amorphous indium gallium zinc oxide with an atomic ratio of In:Ga:Zn = 2:3:1, nearest metal to an H on metal at interstitial H (charge -1) by HSE06 ΔSCF on r2SCAN geometries (remark: not checked against measurements; a learned potential made the glass; most sites include a lasting rearrangement of the glass; most sites probably have a lower form) => 1-sigma scatter of the Ga 2p core-electron binding energy shift (ΔCEBE) across 15 sites where the atom concerned is gallium 0.28 eV